First-principles data

r2SCAN+rVV10 run on Cl6H8MoN2 [I4/mmm] finished: computed smallest direct gap = 0.22 eV
DFT (PBE) run on B2Mn2U [I4/mmm] finished: mean atomic volume = 11.0 Å³ per atom
DD-r2SCANH with spin-orbit coupling run on AsBa2O6Y [Fm-3m] finished: computed VBM–CBM gap = 6.48 eV
r2SCAN+U run on Ni4UO8 [C2/m] finished: computed VBM–CBM gap = 0.09 eV
r2SCAN+D4 run on H3IO2 [P21] finished: mean atomic volume = 15.0 Å³ per atom
r2SCAN meta-GGA run on PbPdSn [F-43m] finished: computed VBM–CBM gap = 0.00 eV
r2SCAN meta-GGA run on Li9SiSn2 [P3m1] finished: magnetic moment per atom = 0.00 μB/atom
r2SCAN+rVV10 run on Br3IMo [P-1] finished: mean atomic volume = 32.1 Å³ per atom